Relaxed structures from a DFT study of interstitial Be at the perfect basal screw dislocation in GaN (P63mc)

They can include metastable forms and reference structures, such as a clean host or a free molecule. Learned potentials proposed many of the starting structures, and made any amorphous part.

The defect in the perfect supercell (BeGa288N288, charge +1), relaxed in r2SCAN:
577
Lattice="16.5425 -15.5511 0 16.5425 15.5511 0 0 0 12.7345" pbc="T T T"
N 18.368 -13.611 0.01
N 14.703 -10.98 0
N 20.212 -11.014 0
Ga 12.86 -10.35 0.004
N 12.867 -8.406 0.003
N 18.379 -8.408 -0.001
Ga 9.197 -7.781 0.001
Ga 14.705 -7.765 0.002
Ga 20.218 -7.774 0
N 9.198 -5.828 0
N 14.706 -5.817 0.001
N 20.217 -5.824 0
Ga 12.869 -5.179 0
Ga 18.38 -5.18 0
N 12.868 -3.228 0
N 18.38 -3.229 0
N 23.888 -3.239 0
Ga 9.198 -2.595 -0.001
Ga 14.706 -2.589 0
Ga 20.216 -2.594 0
Ga 25.718 -2.603 -0.001
N 3.657 -0.653 0.006
N 9.187 -0.643 0
N 14.704 -0.636 -0.001
N 20.219 -0.641 0.001
N 25.738 -0.65 0.005
Ga 7.352 -0.006 -0.001
Ga 12.866 -0.001 -0.001
Ga 18.38 -0.002 0
Ga 23.893 -0.008 0.002
Ga 29.415 -0.028 0.026
N 7.346 1.945 -0.001
N 23.901 1.944 0.002
N 29.434 1.92 0.013
N 18.382 1.953 -0.001
Ga 3.679 2.589 -0.001
Ga 20.221 2.585 0
Ga 25.734 2.586 0.004
N 20.222 4.54 -0.001
N 25.739 4.537 0.004
Ga 23.9 5.175 0.001
N 23.903 7.128 -0.001
N 31.365 -0.727 0.095
Be 16.013 13.998 0.918
N 0.781 -0.727 1.535
N 15.674 12.454 1.502
N 15.609 -13.441 1.621
Ga 17.492 -12.908 1.593
N 11.954 -11.009 1.595
N 17.466 -10.981 1.594
Ga 21.133 -10.372 1.593
Ga 15.622 -10.346 1.598
N 10.114 -8.419 1.594
N 15.623 -8.403 1.595
N 21.132 -8.421 1.592
Ga 11.947 -7.765 1.594
Ga 17.462 -7.766 1.593
Ga 22.97 -7.783 1.591
N 6.445 -5.833 1.592
N 11.951 -5.817 1.593
N 17.462 -5.818 1.592
N 22.971 -5.83 1.591
Ga 10.114 -5.184 1.592
Ga 15.624 -5.178 1.593
Ga 21.134 -5.185 1.591
Ga 26.634 -5.198 1.591
N 4.604 -3.246 1.591
N 10.112 -3.232 1.591
N 15.624 -3.227 1.592
N 21.135 -3.233 1.592
N 26.639 -3.241 1.594
Ga 6.451 -2.602 1.591
Ga 11.95 -2.591 1.592
Ga 17.461 -2.59 1.592
Ga 22.969 -2.598 1.592
Ga 28.458 -2.601 1.606
N 6.425 -0.649 1.591
N 11.946 -0.639 1.591
N 17.462 -0.637 1.591
N 22.978 -0.645 1.593
N 28.501 -0.65 1.607
Ga 4.596 -0.006 1.589
Ga 10.109 -0.003 1.591
Ga 15.623 0 1.591
Ga 21.137 -0.005 1.592
Ga 26.643 -0.004 1.595
N 4.587 1.942 1.591
N 21.141 1.949 1.592
N 26.661 1.945 1.596
N 10.106 1.95 1.59
N 15.623 1.955 1.589
Ga 6.431 2.586 1.591
Ga 11.945 2.589 1.59
Ga 17.462 2.589 1.591
Ga 22.979 2.583 1.593
Ga 28.49 2.595 1.598
N 6.425 4.537 1.591
N 11.944 4.546 1.589
N 17.462 4.547 1.59
N 22.983 4.536 1.593
Ga 10.102 5.173 1.589
Ga 15.624 5.18 1.587
Ga 21.145 5.169 1.591
Ga 26.653 5.182 1.595
N 10.102 7.128 1.589
N 15.627 7.147 1.582
N 21.149 7.123 1.59
Ga 11.936 7.755 1.592
Ga 17.468 7.765 1.588
Ga 22.988 7.763 1.592
N 11.935 9.714 1.596
N 17.473 9.753 1.588
Ga 21.156 10.346 1.59
Ga 15.636 10.351 1.566
Ga 17.683 12.76 1.641
Ga 32.052 0.291 1.794
N 18.36 -13.632 3.17
N 14.697 -10.956 3.203
N 20.209 -11.02 3.184
Ga 18.384 -10.35 3.192
Ga 12.851 -10.342 3.192
N 12.864 -8.401 3.187
N 18.379 -8.407 3.187
N 23.888 -8.423 3.182
Ga 9.196 -7.779 3.186
Ga 14.704 -7.766 3.189
Ga 20.218 -7.773 3.184
N 9.198 -5.827 3.185
N 14.706 -5.817 3.186
N 20.217 -5.823 3.183
N 25.725 -5.832 3.182
Ga 7.363 -5.193 3.185
Ga 12.869 -5.179 3.186
Ga 18.38 -5.18 3.184
Ga 23.885 -5.192 3.183
N 7.358 -3.239 3.184
N 12.868 -3.228 3.184
N 18.379 -3.229 3.184
N 23.889 -3.238 3.184
N 29.422 -3.229 3.17
Ga 3.737 -2.609 3.205
Ga 9.198 -2.595 3.184
Ga 14.706 -2.589 3.184
Ga 20.216 -2.593 3.184
Ga 25.719 -2.6 3.187
N 3.645 -0.658 3.168
N 9.187 -0.643 3.182
N 14.704 -0.636 3.183
N 20.219 -0.64 3.184
N 25.736 -0.646 3.187
N 31.217 -0.608 3.239
Ga 1.816 -0.028 3.188
Ga 7.352 -0.006 3.182
Ga 12.866 -0.001 3.182
Ga 18.381 -0.002 3.183
Ga 23.891 -0.006 3.185
Ga 29.361 0.017 3.222
N 7.346 1.945 3.182
N 23.9 1.946 3.185
N 12.865 1.954 3.181
N 18.382 1.953 3.182
N 29.406 1.963 3.197
Ga 3.672 2.581 3.182
Ga 9.187 2.585 3.182
Ga 14.704 2.589 3.181
Ga 20.22 2.585 3.184
Ga 25.733 2.588 3.188
N 9.184 4.538 3.182
N 14.704 4.546 3.177
N 20.221 4.541 3.184
N 25.739 4.539 3.187
Ga 7.346 5.176 3.182
Ga 12.866 5.178 3.181
Ga 18.384 5.176 3.181
Ga 23.899 5.175 3.185
N 12.871 7.139 3.179
N 18.386 7.14 3.179
N 23.902 7.128 3.185
Ga 20.237 7.749 3.184
Ga 9.182 7.765 3.182
Ga 14.706 7.775 3.173
N 20.243 9.705 3.185
N 14.716 9.758 3.155
Ga 18.413 10.299 3.216
Ga 12.861 10.359 3.176
Ga 14.692 12.981 3.196
Ga 14.668 -12.871 3.251
N 18.442 12.267 3.257
N 15.627 12.321 4.749
N 15.617 -13.588 4.789
Ga 17.46 -12.955 4.778
N 11.948 -11.003 4.784
N 17.46 -11.009 4.774
Ga 21.134 -10.373 4.775
Ga 15.628 -10.342 4.795
N 10.113 -8.417 4.778
N 15.626 -8.4 4.783
N 21.132 -8.422 4.774
Ga 11.947 -7.768 4.782
Ga 17.463 -7.764 4.78
Ga 22.97 -7.783 4.774
N 6.446 -5.834 4.777
N 11.951 -5.819 4.778
N 17.462 -5.817 4.777
N 22.97 -5.83 4.774
Ga 10.115 -5.185 4.777
Ga 15.624 -5.178 4.777
Ga 21.133 -5.186 4.776
Ga 26.645 -5.195 4.771
N 4.618 -3.246 4.79
N 10.113 -3.233 4.775
N 15.623 -3.227 4.776
N 21.134 -3.234 4.776
N 26.652 -3.239 4.771
Ga 6.455 -2.6 4.782
Ga 11.951 -2.592 4.776
Ga 17.461 -2.591 4.775
Ga 22.969 -2.598 4.776
Ga 28.481 -2.6 4.777
N 0.903 -0.651 4.772
N 6.423 -0.647 4.77
N 11.946 -0.639 4.774
N 17.462 -0.638 4.775
N 22.977 -0.645 4.777
N 28.477 -0.647 4.797
Ga 4.588 -0.007 4.773
Ga 10.109 -0.004 4.774
Ga 15.623 0 4.774
Ga 21.137 -0.005 4.776
Ga 26.635 -0.004 4.787
Ga 32.159 0.017 4.836
N 4.584 1.941 4.771
N 10.106 1.949 4.773
N 21.141 1.948 4.775
N 26.65 1.947 4.782
N 15.623 1.954 4.772
Ga 6.429 2.584 4.773
Ga 11.945 2.587 4.772
Ga 17.462 2.588 4.774
Ga 22.978 2.584 4.778
Ga 28.476 2.601 4.794
N 6.426 4.535 4.773
N 11.944 4.543 4.77
N 17.462 4.545 4.772
N 22.982 4.536 4.777
Ga 10.105 5.176 4.772
Ga 15.622 5.177 4.77
Ga 21.144 5.17 4.777
Ga 26.649 5.184 4.782
N 10.107 7.131 4.771
N 15.621 7.138 4.763
N 21.147 7.124 4.778
Ga 11.943 7.766 4.77
Ga 17.463 7.753 4.779
Ga 22.986 7.763 4.777
N 11.949 9.726 4.764
N 17.46 9.712 4.783
Ga 21.158 10.348 4.782
Ga 15.628 10.357 4.767
Ga 17.464 12.949 4.803
N 14.703 9.723 6.349
N 18.375 -13.607 6.365
Ga 14.699 -12.949 6.391
N 14.705 -11.003 6.377
N 20.214 -11.014 6.367
Ga 12.866 -10.361 6.376
Ga 18.381 -10.367 6.37
N 12.869 -8.412 6.371
N 18.378 -8.418 6.369
N 23.89 -8.423 6.364
Ga 9.196 -7.78 6.371
Ga 14.705 -7.766 6.374
Ga 20.216 -7.778 6.367
N 9.198 -5.828 6.369
N 14.706 -5.818 6.37
N 20.215 -5.827 6.366
N 25.729 -5.831 6.361
Ga 7.364 -5.193 6.37
Ga 12.869 -5.18 6.37
Ga 18.38 -5.181 6.369
Ga 23.888 -5.192 6.364
N 7.362 -3.239 6.371
N 12.868 -3.229 6.367
N 18.379 -3.23 6.367
N 23.892 -3.239 6.365
N 29.41 -3.239 6.36
Ga 3.687 -2.605 6.372
Ga 9.199 -2.596 6.369
Ga 14.706 -2.59 6.367
Ga 20.215 -2.594 6.367
Ga 25.725 -2.602 6.365
N 3.671 -0.651 6.363
N 9.186 -0.643 6.365
N 14.704 -0.637 6.366
N 20.22 -0.641 6.368
N 25.73 -0.648 6.377
N 31.239 -0.648 6.395
Ga 1.843 -0.004 6.37
Ga 7.35 -0.006 6.364
Ga 12.866 -0.002 6.366
Ga 18.381 -0.003 6.367
Ga 23.89 -0.007 6.372
Ga 29.398 0.001 6.386
N 7.345 1.945 6.364
N 23.896 1.945 6.37
N 12.864 1.951 6.364
N 18.382 1.951 6.365
N 29.409 1.95 6.377
Ga 3.675 2.588 6.367
Ga 9.186 2.585 6.364
Ga 14.703 2.587 6.364
Ga 20.221 2.583 6.368
Ga 25.729 2.588 6.375
N 9.185 4.538 6.363
N 14.703 4.542 6.361
N 20.223 4.537 6.368
N 25.737 4.538 6.373
Ga 7.347 5.176 6.365
Ga 12.863 5.175 6.363
Ga 18.385 5.17 6.366
Ga 23.898 5.175 6.371
N 12.864 7.132 6.36
N 18.386 7.126 6.365
N 23.902 7.128 6.369
Ga 9.184 7.765 6.363
Ga 14.701 7.763 6.359
Ga 20.226 7.759 6.367
N 20.224 9.716 6.366
Ga 18.39 10.349 6.372
Ga 12.861 10.355 6.359
N 18.387 12.307 6.373
Ga 14.698 12.95 6.358
Ga 28.479 -2.603 7.95
N 15.625 7.128 7.948
N 11.942 9.718 7.947
Ga 15.625 10.347 7.942
N 15.628 12.306 7.936
N 15.624 -13.606 7.972
Ga 17.462 -12.959 7.962
N 11.952 -11.011 7.967
N 17.46 -11.011 7.961
Ga 15.625 -10.362 7.968
Ga 21.135 -10.372 7.958
N 10.115 -8.42 7.962
N 15.624 -8.414 7.964
N 21.133 -8.421 7.958
Ga 11.95 -7.775 7.964
Ga 17.462 -7.773 7.961
Ga 22.97 -7.783 7.956
N 6.441 -5.832 7.959
N 11.953 -5.824 7.962
N 17.461 -5.822 7.96
N 22.971 -5.83 7.955
Ga 10.117 -5.187 7.96
Ga 15.625 -5.179 7.961
Ga 21.133 -5.188 7.957
Ga 26.643 -5.196 7.952
N 4.602 -3.243 7.958
N 10.115 -3.234 7.959
N 15.624 -3.228 7.96
N 21.134 -3.235 7.958
N 26.648 -3.241 7.955
Ga 6.443 -2.601 7.958
Ga 11.952 -2.591 7.959
Ga 17.461 -2.591 7.959
Ga 22.968 -2.599 7.956
N 0.916 -0.651 7.958
N 6.431 -0.648 7.957
N 11.945 -0.639 7.958
N 17.462 -0.638 7.959
N 22.977 -0.646 7.964
N 28.49 -0.65 7.974
Ga 4.599 -0.008 7.956
Ga 10.107 -0.004 7.957
Ga 15.623 -0.002 7.958
Ga 21.137 -0.006 7.961
Ga 26.647 -0.006 7.966
Ga 32.168 -0.003 7.978
N 4.589 1.943 7.958
N 10.104 1.948 7.956
N 21.141 1.947 7.96
N 26.655 1.945 7.965
N 15.622 1.952 7.956
Ga 6.431 2.585 7.957
Ga 11.944 2.585 7.955
Ga 17.462 2.584 7.957
Ga 22.977 2.584 7.963
Ga 28.486 2.592 7.969
N 6.428 4.536 7.957
N 11.943 4.539 7.953
N 17.462 4.538 7.956
N 22.981 4.536 7.962
Ga 10.104 5.173 7.955
Ga 15.624 5.171 7.952
Ga 21.143 5.172 7.959
Ga 26.654 5.18 7.964
N 10.104 7.128 7.954
N 21.145 7.127 7.957
Ga 11.939 7.761 7.95
Ga 17.464 7.757 7.954
Ga 22.984 7.764 7.96
N 17.462 9.715 7.955
Ga 21.15 10.353 7.957
Ga 17.466 12.947 7.957
N 23.887 -8.423 9.548
N 25.724 -5.834 9.542
Ga 7.364 -5.193 9.549
Ga 23.885 -5.193 9.546
N 7.361 -3.239 9.547
N 23.885 -3.239 9.547
N 29.405 -3.246 9.544
Ga 3.689 -2.605 9.545
Ga 9.198 -2.596 9.549
Ga 25.714 -2.601 9.54
N 3.676 -0.652 9.55
Ga 1.848 -0.008 9.54
Ga 7.352 -0.007 9.549
Ga 12.865 -0.002 9.55
N 7.346 1.945 9.55
N 12.864 1.952 9.549
Ga 3.676 2.588 9.55
Ga 9.186 2.584 9.548
Ga 14.703 2.586 9.548
N 9.184 4.537 9.547
N 14.703 4.542 9.546
Ga 7.347 5.175 9.549
Ga 12.862 5.169 9.544
Ga 18.385 5.169 9.547
N 12.861 7.124 9.541
N 18.387 7.125 9.544
Ga 9.181 7.762 9.544
Ga 14.698 7.75 9.535
Ga 20.227 7.758 9.548
N 14.697 9.708 9.528
N 20.227 9.715 9.548
Ga 12.857 10.345 9.537
Ga 18.394 10.344 9.537
N 18.388 12.302 9.545
Ga 14.694 12.945 9.504
N 18.376 -13.61 9.556
Ga 14.703 -12.958 9.557
N 14.708 -11.011 9.559
N 20.215 -11.014 9.551
Ga 12.868 -10.368 9.558
Ga 18.381 -10.366 9.551
N 12.87 -8.418 9.555
N 18.378 -8.417 9.552
Ga 9.197 -7.781 9.553
Ga 14.705 -7.769 9.553
Ga 20.217 -7.778 9.55
N 9.198 -5.829 9.552
N 14.706 -5.82 9.552
N 20.216 -5.826 9.55
Ga 12.87 -5.18 9.552
Ga 18.38 -5.182 9.55
N 12.868 -3.229 9.551
N 18.379 -3.23 9.551
Ga 14.706 -2.59 9.551
Ga 20.216 -2.595 9.55
N 31.249 -0.654 9.579
N 9.187 -0.643 9.55
N 14.704 -0.637 9.55
N 20.219 -0.642 9.552
N 25.741 -0.648 9.561
Ga 18.38 -0.003 9.551
Ga 23.895 -0.007 9.555
Ga 29.408 -0.005 9.559
N 23.901 1.945 9.554
N 29.413 1.943 9.56
N 18.382 1.951 9.55
Ga 20.221 2.583 9.551
Ga 25.735 2.585 9.557
N 20.223 4.536 9.55
N 25.739 4.536 9.556
Ga 23.9 5.175 9.553
N 23.903 7.127 9.551
Ga 17.463 -12.954 11.142
N 17.459 -11.01 11.146
Ga 21.135 -10.371 11.141
Ga 15.627 -10.35 11.141
N 10.116 -8.422 11.144
N 15.625 -8.406 11.145
N 21.133 -8.421 11.143
Ga 11.95 -7.771 11.143
Ga 17.463 -7.766 11.142
Ga 22.971 -7.783 11.14
N 6.445 -5.834 11.141
N 11.952 -5.822 11.143
N 17.462 -5.819 11.143
N 22.971 -5.83 11.14
Ga 10.115 -5.186 11.143
Ga 15.624 -5.178 11.143
Ga 21.134 -5.187 11.141
Ga 26.632 -5.202 11.133
N 4.612 -3.245 11.131
N 10.113 -3.233 11.142
N 15.624 -3.228 11.143
N 21.134 -3.235 11.142
N 26.626 -3.246 11.133
Ga 6.451 -2.601 11.137
Ga 11.951 -2.591 11.143
Ga 17.461 -2.591 11.143
Ga 22.969 -2.599 11.142
Ga 28.439 -2.609 11.105
N 0.921 -0.665 11.139
N 6.427 -0.648 11.144
N 11.946 -0.639 11.142
N 17.461 -0.638 11.143
N 22.978 -0.646 11.145
Ga 4.596 -0.006 11.139
Ga 10.108 -0.004 11.142
Ga 15.623 0 11.142
Ga 21.138 -0.006 11.143
Ga 32.187 0.001 11.14
N 4.588 1.943 11.144
N 10.105 1.949 11.141
N 21.142 1.947 11.143
N 15.623 1.954 11.141
Ga 6.431 2.585 11.142
Ga 11.944 2.586 11.141
Ga 17.462 2.587 11.142
Ga 22.979 2.583 11.145
N 6.427 4.536 11.141
N 11.943 4.542 11.14
N 17.462 4.545 11.141
N 22.982 4.536 11.145
Ga 10.101 5.171 11.139
Ga 15.622 5.174 11.138
Ga 21.144 5.17 11.141
Ga 26.656 5.178 11.146
N 10.1 7.125 11.138
N 15.621 7.137 11.136
N 21.147 7.124 11.138
Ga 11.935 7.75 11.128
Ga 17.468 7.747 11.133
Ga 22.986 7.763 11.141
N 11.932 9.706 11.122
N 17.469 9.707 11.13
Ga 15.634 10.312 11.101
Ga 21.156 10.349 11.134
N 15.629 12.28 11.088
Ga 17.477 12.931 11.119
N 15.621 -13.611 11.162
N 11.954 -11.019 11.153
N 28.517 -0.658 11.166
Ga 26.655 -0.007 11.152
N 26.662 1.941 11.15
Ga 28.493 2.582 11.151
Ga 14.55 12.76 12.568
Ga 14.689 -12.907 12.713
Ga 18.384 -10.351 12.73
N 23.888 -8.422 12.733
N 25.727 -5.832 12.731
Ga 7.363 -5.194 12.733
Ga 23.885 -5.193 12.732
N 29.313 -3.283 12.72
N 7.358 -3.239 12.733
Ga 3.725 -2.605 12.718
Ga 1.837 0.001 12.712
N 12.865 1.954 12.733
Ga 9.187 2.584 12.733
Ga 14.703 2.589 12.733
N 9.183 4.537 12.732
N 14.703 4.548 12.732
Ga 7.346 5.176 12.733
Ga 12.863 5.177 12.73
Ga 18.385 5.174 12.733
N 12.864 7.14 12.729
N 18.387 7.136 12.733
Ga 9.182 7.763 12.731
Ga 14.701 7.765 12.726
Ga 20.236 7.751 12.732
N 20.24 9.707 12.73
N 14.699 9.753 12.721
Ga 12.818 10.3 12.724
Ga 18.412 10.313 12.705
N 18.425 12.28 12.703
